{"compound": "monoclinic CoRu2", "space_group": "C2/c", "method": "PET-OMat-S (machine-learned potential)", "formation energy per atom [eV atom⁻¹]": 0.08}
{"compound": "hexagonal SnTaS2Se2", "space_group": "P-6m2", "method": "PET-OMat-S (machine-learned potential)", "remark": "doubtful: it includes the strain energy of another functional's geometry", "formation energy per atom [eV atom⁻¹]": -0.42}
{"compound": "RuCo2NiSi8", "space_group": "R3m", "method": "AM05", "remark": "doubtful: it includes the strain energy of another functional's geometry", "formation energy per atom [eV atom⁻¹]": -0.51}
{"compound": "monoclinic PdPtSi2", "space_group": "Cc", "method": "DFT-PBE", "formation energy per atom [eV atom⁻¹]": -0.61}